crystal & space group & theory & result \\
\hline
ordered AgTe$_{0.5}$S$_{0.5}$ & P2$_{1}$/c, no. 14 & PBE & density 6.21 g/cm³; cohesive energy 2.65 eV/atom \\
zirconium beryllium silicide ZrBeSi & Pnma, no. 62 & r²SCAN & volume 14.3 Å³/atom \\